In-Zn-O in the amorphous phase (In:Zn at. ratio 1:5), Zn atom (neighbours O at 1.89, 1.98 and 2.20 Å; H at 1.58 Å; nearest metal Zn at 2.56 Å; 1.58 Å from the defect) at an O vacancy holding two H (charge 0; as two H on metals; the missing O was bonded to 1 In and 3 Zn; nearest metals Zn at 2.0 Å, Zn at 2.1 Å, In at 2.4 Å, Zn at 2.6 Å and Zn at 2.6 Å); DFT (r2SCAN) (remark: not checked against measurements; a learned potential made the glass; with the core hole its sign may differ); Zn 1s binding energy shift without final-state effects, relative to the Zn average in the defect-free film 0.71 eV; Zn 1s binding energy shift in the initial-state approximation, relative to the same atom without the defect 0.17 eV
amorphous In-Ga-Zn-O (In:Ga:Zn = 1:3:2), Zn atom (bonded to 4 O; 3.99 Å from the defect) at an O vacancy (charge +2; the missing O was bonded to 1 In, 1 Ga and 1 Zn; nearest metals Zn at 2.4 Å, In at 2.9 Å, Ga at 3.2 Å, Ga at 3.3 Å and Ga at 3.4 Å); DFT (r2SCAN) (remark: not checked against measurements; a learned potential made the glass; without the cell's charged background, about 0.2 eV higher per unit of positive charge; with the core hole its sign may differ); Zn 1s binding energy shift without final-state effects, relative to the Zn average in the defect-free film 0.19 eV; Zn 1s binding energy shift in the initial-state approximation, relative to the same atom without the defect 0.01 eV